Simulation summary

## As1 In3 P2 (space group Cc, monoclinic)
r²SCAN+rVV10 results
NN In–P separation: 2.55 Å
NN In–As separation: 2.62 Å